Formula, Space group, System, Method, Remark, Result
P_Ir at the Σ3 (112)[1-10] STGB in CsCl-type IrAl, -, A = 0.88 nm² per solute, RPBE, not checked against measurements, Rice-Wang change in the work of separation per solute atom (negative if embrittling) (solute at its most stable site on either fracture surface) -3.41 eV
lithium–tantalum neutral-atom pair in isolation, -, "lowest state found, E(AB) − E(A) − E(B)", scalar-relativistic LDA, "not checked against measurements; lacks spin-orbit coupling, which matters here", interaction energy (1.3 Å apart) 6.591 eV; interaction energy (1.4 Å apart) 4.174 eV; interaction energy (1.5 Å apart) 2.699 eV; interaction energy (1.6 Å apart) 1.774 eV; interaction energy (1.8 Å apart) 0.378 eV; interaction energy (2 Å apart) -0.733 eV
the gas-phase ion-pair formation e⁻ + Pt(CO)2(PF3) → Pt(CO)(PF3)⁻ + CO⁺ + e⁻, -, -, ωB97M-V//ωB97X-D3(BJ), not checked against measurements, thermochemical threshold energy at 0 K 14.40 eV
amorphous In-Zn oxide (In:Zn = 2:1), -, "O atom (bonded to 2 In and 1 Zn; 3.12 Å from the defect) at an O vacancy (charge +2; the missing O was bonded to 3 In; nearest metals In at 2.2 Å, In at 2.2 Å, In at 2.8 Å, In at 3.3 Å and In at 3.6 Å)", LAK on r2SCAN geometries, such values missed their lab check; a learned potential made the glass; includes a lasting rearrangement of the glass, quadrupole coupling C_Q of ¹⁷O 4.57 MHz
"Si0.5Ge0.5(100)-(2×1), with one H on each dimer atom", -, "O atom (in O2; bonded to O, and to Si of the surface) of reacted O3 (split into O (on Si) and O2 (on Ge and Si)), coverage 0.82 per nm²", r2SCAN ΔSCF on r2SCAN+rVV10 geometries, "one random arrangement of the alloy; other products may be lower; less sure, as electrons probably drifted into a level that the hole pulls down", "core-level O 1s binding energy (from the vacuum level of the adsorbate-free surface, calibrated to one measured line) 537.00 eV"
AlNb2C MAX phase, -, "orientation-averaged, single crystal, diffuse surface scattering (p = 0)", PBEsol + a Boltzmann size-effect model, not checked against measurements; its bulk resistivity comes from a calculation that missed its lab check, square-wire resistivity at 295 K (5 nm wide) 68.5 μΩ cm; square-wire resistivity at 295 K (10 nm wide) 46.7 μΩ cm; square-wire resistivity at 295 K (20 nm wide) 35.8 μΩ cm; square-wire resistivity at 295 K (50 nm wide) 29.4 μΩ cm
Co(CO)3(NO) adsorbed on hydroxylated α-quartz SiO2(0001) with 9.7 geminal OH groups per nm², -, "coverage 0.70 × 10¹⁴ cm⁻², molecular state", r2SCAN+rVV10, -, net Bader charge on the adsorbate -0.01 e; vacuum level shift on adsorption -0.18 eV
SiPh(OMe)3 adsorbed on amorphous HfO2 with 6.7 OH per nm², -, "coverage 0.42 × 10¹⁴ cm⁻², molecular state", r2SCAN+rVV10, "one small patch, and a learned potential made the glass", net Bader charge on the adsorbate 0.00 e; vacuum level shift on adsorption -0.29 eV
3C-carborundum, "F-43m, no. 216", "Ti_C, charge state +2, off-site Ti (interstitial–vacancy-like), free-carrier scattering neglected, defect concentration 1×10²⁰ cm⁻³, 300 K, RTA", r2SCAN + T-matrix and Boltzmann transport, this method missed its lab check on dopants that give free carriers; the defect's scattering is probably a little low; may not be converged in the phonon mesh, phonon frequency (below which 50% of the heat is carried) 1.9 THz; phonon mean free path (below which 50% of the heat is carried) 4300 nm
wurtzite-type Al0.75Sc0.25N with lutetium substituted on 2.08% of the cation sites, -, "fully relaxed, single Al35Sc12LuN48 SQS", DFT-r2SCAN, the same calculation in r2SCAN+rVV10 missed its lab check, optical permittivity perpendicular to c 4.83; optical permittivity along c 5.03
one Ag atom on a free-standing octahedral (1T) HfSe2 monolayer missing one Se atom from its upper face, -, "as-landed position, atom supplied from below", r2SCAN+rVV10, -, Bader charge of Ag 0.45 e; shortest Ag-Se distance 2.66 Å; shortest Ag-Hf distance 2.96 Å
"diamond(111), with one H on each top C atom", -, "band of the C-H stretch of CH bonded to three C (one mode per cell) at the reacting site before the step C-H* + HfCl4 → C-HfCl3* + HCl, 0.9 nm² cell", DFT-PBEsol, -, mean length of the stretching bonds 1.116 Å
gas-phase reaction Al(C2H5)I2 → AlI2 + C2H5, -, -, RPBE//PBE0-D3(BJ), not checked against measurements, reaction enthalpy at 298 K 258.9 kJ/mol
monoclinic zirconium(IV) oxide, -, Cr_Zr, r2SCAN with HSE06 band edges, this method missed its lab check on levels, zero phonon line (electron capture at charge 0) 3.29 eV; relaxation energy (electron capture at charge 0) 1.08 eV; mean phonon energy (electron capture at charge 0) 73 meV; lower bound on the Huang Rhys factor (electron capture at charge 0) 14.7; classical barrier to nonradiative capture (electron capture at charge 0) 1.13 eV; emission width at 300 K (electron capture at charge 0) 0.70 eV
hcp Co, P63/mmc, Sc on Co's site, DFT-PBEsol, the same calculation in RPBE missed its lab check, relaxation volume 6.8 Å³; slope of the formation energy with tensile biaxial strain in the (001) plane -127 meV/%; slope of the formation energy with tensile strain under uniaxial stress along [100] -37 meV/%
gaseous RhOCl2⁻, -, anion of: dichlorooxorhodium, ωB97M-V//ωB97X-D3(BJ), -, ground-state spin multiplicity 3
Si(111) with every top Si atom bearing a single F, -, "etch step (*Si)3Si• + SF6(g) → (*Si)3SiF + SF5(g) (the dangling bond taking F from SF6), 1.15 nm² slab cell", r2SCAN+rVV10, not checked against measurements, "adsorption energy before reaction (negative if bound) -0.22 eV; reaction energy (from the separated reactants to the separated products) -1.36 eV; reaction energy (from the separated reactants to the adsorbed products, before desorption) -1.52 eV; desorption energy of the gaseous product 0.16 eV"
gas-phase dissociation TaEtCl2 → TaEtCl + Cl, -, -, CCSD(T)//ωB97X-D3(BJ), not checked against measurements; a ground state's spin is unsure; spin-contaminated, bond dissociation energy at 0 K 4.69 eV
"amorphous mixed oxide of indium, gallium and zinc in the atomic proportions 2:1:1", -, "O atom (bonded to 2 In and 1 Ga; 2.74 Å from the defect) at an O vacancy holding one H (charge -1; as H on metal; the missing O was bonded to 1 Ga and 2 Zn; nearest metals Zn at 1.6 Å, Ga at 1.6 Å, Zn at 2.2 Å, Zn at 2.6 Å and In at 3.3 Å)", DFT-r2SCAN, "not checked against measurements; a learned potential made the glass; the structure isn't a minimum in HSE06; it may ionize in a larger cell; metals trap two of the electrons, and in HSE06 such forms are almost never as stable as charge +1; without the cell's charged background, about 0.2 eV higher per unit of positive charge; with the core hole its sign may differ", initial-state O 1s binding-energy shift (relative to its element's mean in the defect-free film) -0.19 eV; initial-state O 1s binding-energy shift (relative to the same atom without the defect) -0.04 eV
LaRh3Si2, Imma, "r2SCAN structure, axes c < a < b", HSE06 + Boltzmann transport with a constant mean free path, the same calculation in r2SCAN missed its lab check; so anisotropic that a polycrystal's value can lie far from the mean, ordinary weak-field Hall coefficient at 295 K (negative if electron-like) (field along a) 8.36 ×10⁻¹⁰ m³/C; ordinary weak-field Hall coefficient at 295 K (negative if electron-like) (field along b) 29.3 ×10⁻¹⁰ m³/C; ordinary weak-field Hall coefficient at 295 K (negative if electron-like) (field along c) 29.5 ×10⁻¹⁰ m³/C; ordinary weak-field Hall coefficient at 295 K (negative if electron-like) (averaged over directions) 22.4 ×10⁻¹⁰ m³/C
a-Al2O3 surface at a coverage of 7.2 F nm⁻², -, "etch step *AlF2 + HCl(g) → *AlF2-Cl + H (on 1 O) (HCl splitting its H-Cl bond), starting bonds around the site's Al atom, in Å: r(Al–F) = 1.65 and 1.72, r(Al–O) = 1.79 and 1.82, lateral cell area 1.11 nm²", r2SCAN+rVV10, "one patch of a glass that a learned potential made; one site of one small amorphous model; the surface is metastable, as it has a lower form", "change in the cell's outward dipole (with the products adsorbed, from the surface before the step) -0.16 e Å"
bare Ru(0001), -, "ordered monolayer of the carboxylic acid C13H10O2 (R-COOH → RCOO* + ½ H2, R = biphenyl-4-yl), 3.97 molecules per nm², 2 per cell", BEEF-vdW on rev-vdW-DF2 geometries, this kind of calculation missed its lab check; such changes were mostly too negative, change in work function on coating -1.65 eV
cubic AlAu2Zr3, "Fd-3m, no. 227", after r2SCAN structural relaxation, HSE06 + Boltzmann transport with a constant mean free path, the same calculation in r2SCAN missed its lab check, apparent carrier density from the size of the mean Hall coefficient at 295 K 0.727 ×10²² cm⁻³; Hall mobility at 295 K per nm of mean free path 2.63 cm²/(V s)
a Si dangling bond (backed by two Si and one Ge) near the interface of SiO2 on Si0.5Ge0.5(001) strained to Si, -, "0.8 Å into the Si0.5Ge0.5 from interface 2, total charge 0, reaction: Si• + H2O → Si-OH + H", HISS + transition-state theory with a kT/h prefactor, "one path at one site in one model; the bonds that change differ from those named; the released atom ends up bonded, not free; an end point may not be fully relaxed; not checked against measurements", log10 of the zero-point-corrected forward rate per second (at 125 °C) 0.4; log10 of the zero-point-corrected forward rate per second (at 400 °C) 5.7; log10 of the zero-point-corrected reverse rate per second (at 125 °C) -7.0; log10 of the zero-point-corrected reverse rate per second (at 400 °C) 1.4